Simulation summary

1. a-InGaZnO4, Zn atom (bonded to 4 O; 3.82 Å from the defect) at an O vacancy (charge +2; the missing O was bonded to 3 In and 1 Zn; nearest metals In at 2.2 Å, Zn at 2.3 Å, In at 2.4 Å, In at 2.6 Å and Ga at 3.1 Å): r2SCAN (remark: not checked against measurements; a learned potential made the glass; without the cell's charged background, about 0.2 eV higher per unit of positive charge; with the core hole its sign may differ) initial-state Zn 1s binding-energy shift (relative to its element's mean in the defect-free film) 0.14 eV, initial-state Zn 1s binding-energy shift (relative to the same atom without the defect) 0.10 eV